NaNbTe2 (space group P63/mmc), temperature: 600, bands: hse06, doping: 20 | r²SCAN's bands fitted to HSE06's (with spin-orbit coupling) | band gap of the bands used, in HSE06 with spin-orbit coupling, negative for an overlap: 0.78 eV
cubic Ba2TiSnO6 (space group Fm-3m), temperature: 600, bands: hse06, doping: 21 | r²SCAN's bands fitted to HSE06's (with spin-orbit coupling) | band gap of the bands used, in HSE06 with spin-orbit coupling, negative for an overlap: 4.59 eV
rhombohedral CaHgO2 (space group R-3m), temperature: 300, bands: hse06, doping: 19 | r²SCAN's bands fitted to HSE06's (with spin-orbit coupling) | band gap of the bands used, in HSE06 with spin-orbit coupling, negative for an overlap: 3.79 eV
orthorhombic ordered Na0.25Li0.75H (space group Cmmm), temperature: 600, bands: hse06, doping: 20 | r²SCAN's bands fitted to HSE06's (with spin-orbit coupling) | band gap of the bands used, in HSE06 with spin-orbit coupling, negative for an overlap: 4.55 eV
tetragonal Sr2GaNbO6 (space group I4/m), temperature: 600, bands: hse06, doping: 21 | r²SCAN's bands fitted to HSE06's (with spin-orbit coupling) | band gap of the bands used, in HSE06 with spin-orbit coupling, negative for an overlap: 4.97 eV
double perovskite barium indium tantalate, temperature: 600, bands: hse06, doping: 21 | r²SCAN's bands fitted to HSE06's (with spin-orbit coupling) | band gap of the bands used, in HSE06 with spin-orbit coupling, negative for an overlap: 5.88 eV
cubic Ba2CaMoO6 (space group Fm-3m), temperature: 600, bands: hse06, doping: 21 | r²SCAN's bands fitted to HSE06's (with spin-orbit coupling) | band gap of the bands used, in HSE06 with spin-orbit coupling, negative for an overlap: 3.45 eV
hexagonal molybdenum(IV) selenide (space group P-6m2), temperature: 300, bands: hse06, doping: 19 | r²SCAN's bands fitted to HSE06's (with spin-orbit coupling) | band gap of the bands used, in HSE06 with spin-orbit coupling, negative for an overlap: 1.57 eV
Cs3Nb2Cl15 (space group P321), temperature: 300, bands: hse06, doping: 19 | r²SCAN's bands fitted to HSE06's (with spin-orbit coupling) | band gap of the bands used, in HSE06 with spin-orbit coupling, negative for an overlap: 2.41 eV